DFT results

TaC (space group I4/mmm, #139), N incorporated on the C sublattice (N_{C}), (001)-oriented, in-plane biaxial strain of -1.6%, 1 of 16 sites doped | PBEsol (remark: doubtful) | substitution energy -1.18 eV
MgVCo₂ (space group P4/mmm, #123) | r²SCAN+rVV10 | net moment 0.33 μB/atom
La₂CoNiN (space group P4/mmm, #123), neutral H in an interstitial position (Hᵢ), supercell size: 30 atoms, reference: pure elements | r²SCAN+rVV10 (remark: doubtful: the cells may differ in a second way, such as a distortion that only some of them made, so their differences needn't come from the stated change) | defect formation energy -0.57 eV
SnGe₂Si₃N₈ (space group R3̄m, #166), neutral Sn-on-Si antisite (Sn_{Si}), 28 atoms/cell | SCAN0 | calculated widest gap near the Fermi level 4.204 eV | calculated gap between filled and empty levels 4.204 eV
Zr₂PtGa₃ (space group P6₃/mmc, #194), neutral Ga-on-Pt antisite (Ga_{Pt}), supercell size: 36 atoms, reference: pure elements | MACE-MPA-0 (machine-learned potential) | defect formation energy 1.68 eV
La₄Zn₂In (space group R3̄m, #166), (0001) slab, slab thickness = 8.4 Å | HSE03 | work function 2.33 eV
PtGeSb (space group P2₁/c, #14), (0 1 0) slab, slab thickness = 6.4 Å | r2SCAN | ionization energy 4.53 eV
AuCu₆Ga (space group P6̄m2, #187), neutral missing Cu atom (v_{Cu}) (site 2 of 2), supercell size: 24 atoms, reference: pure elements | SevenNet-l3i5 (machine-learned potential) | defect formation energy 0.62 eV
Ti₄CrPd₃ (space group P4/mmm, #123) | PBEsol | bulk modulus 172 GPa
Rb2RhCo2S4 (space group Fmmm), (110) surface, 7.4 Å film | r²SCAN+rVV10 | net moment 0.47 μB/atom
SnSi₉ (space group I4̄, #82), neutral missing Sn atom (v_{Sn}), 40 atoms/cell | r²SCAN+rVV10 | net spin moment of the cell 2 μB | largest spin moment on one atom 0.148 μB
HfTiVSe6 (space group Cm), sheet, 1 layer | r²SCAN+SOC | work function 5.79 eV